Calculated properties

At the TASK level, La3MnGa3Ge2 (P-62m) (remark: not the ground state) shows a magnetic moment of 0.42 μB per atom.
According to r2SCAN meta-GGA, V substituting for Ag in chalcopyrite AgInS2 (I-42d) (25% V) (remark: doubtful: the moment doesn't fit the electron count, so bands are partly filled on this k-mesh) has a net magnetic moment of the simulation cell (spin only) of 3.625 Bohr magnetons and a largest on-site spin moment of 2.587 Bohr magnetons.
According to DFT-LDA, BaRhBiO$_6$(11$\bar{2}$0) surface (P312, no. 149) (t$_{film}$ = 8.1 Å) (remark: doubtful: it includes the strain energy of another functional's geometry) has a surface formation energy of 0.88 J m-2.
At the MS-B86bl level, Na substituting for Zr in Zr2VFe3 (R-3m) (1 in 8) (remark: doubtful) shows a DOS within ~0.4 eV of E$_F$ of 0.824 states/eV per atom, a DOS spin polarization near E$_F$ of -2.60 %, a net magnetic moment of the simulation cell (spin only) of 11.67 Bohr magnetons and a largest on-site spin moment of 2.020 Bohr magnetons.